Simulation summary

## Li2CaMgBr6 (R3, No. 146)
HSE06 results
computed electronic band gap: 5.62 eV

## cesium calcium iodide (Cmcm, No. 63)
GW (G₀W₀@r2SCAN) results
computed electronic band gap: 6.12 eV